Calculated properties

We ran GGA-PBEsol on ScV3Ru4 (P4/mmm) and found that its formation enthalpy is -0.32 eV per atom.